First-principles data

## [Co(C4H5O6)(H2O)4]²⁺(aq), octahedral, singlet, ligand bound by 1 alcohol OH and 1 carboxyl O, protonated at alcohol O, carboxyl O and coordinated alcohol O; ligand, in any protonation state: L-tartrate
B3LYP-D4/C-PCM with 12 explicit outer waters results
mean bond length from Co to the ligand's carboxyl O: 1.862 Å
mean bond length from Co to the ligand's alcohol OH: 1.903 Å
mean bond length from Co to water: 1.925 Å
number of hydrogen bonds donated to the outer waters: 9
number of hydrogen bonds accepted from the outer waters: 4